DFT results

## C22H28N6O8Zn (space group P-1)
r2SCAN+rVV10 results
gap slope with pressure: -91.4 meV/GPa
theoretical gap slope with log volume: 1.59 eV
theoretical least direct gap slope with log volume: 1.59 eV
hydrostatic bulk modulus: 17.4 GPa

## RuTbBa2O6 (space group Fm-3m)
DFT-r2SCAN results
distance to the next valence band of its spin: 0.27 eV

## fcc elemental thallium
DFT-r2SCAN results
states at Fermi level with spin-orbit coupling: 0.54 per eV per atom

## WVMnO6 (space group P-1)
DFT-HSE06 results
sizes of the largest moments within atomic spheres (Mn): 4.28 μB
sizes of the largest moments within atomic spheres (V): 0.77 μB